DFT results

[r2SCAN-D4//ωB97X-D3(BJ)] gas-phase electron-impact dissociative ionization SeO2(OH)2 + e⁻ → O⁺ + SeO(OH)2 + 2e⁻ (remark: not checked against measurements): Eth (thermochemical, 0 K) = 16.28 eV
[r2SCAN-D4//ωB97X-D3(BJ)] the gas-phase dissociation CoF2(OH) → CoF2 + OH (remark: not checked against measurements): D_0 = 2.72 eV